First-principles data

orthorhombic BaYb<sub>2</sub>NiO<sub>5</sub> (space group Immm, no. 71) by r²SCAN+U → Ba 5p electron count per atom (filled states) 5.8, normalized first moment of the occupied Ba 5p projected density of states about the VBM -11.83 eV, Yb 5d electron count per atom (filled states) 1.2, normalized first moment of the occupied Yb 5d projected density of states about the VBM -3.32 eV, Yb 4f electron count per atom (filled states) 13.1, normalized first moment of the occupied Yb 4f projected density of states about the VBM -1.81 eV
orthorhombic PbSnS<sub>2</sub> (space group Pmc2<sub>1</sub>, no. 26) by r²SCAN+rVV10 → Pb 6s electron count per atom (filled states) 1.9, normalized first moment of the occupied Pb 6s projected density of states about the VBM -7.46 eV, Pb 6p electron count per atom (filled states) 1.6, Sn 5s electron count per atom (filled states) 1.7, normalized first moment of the occupied Sn 5s projected density of states about the VBM -5.73 eV, Sn 5p electron count per atom (filled states) 1.8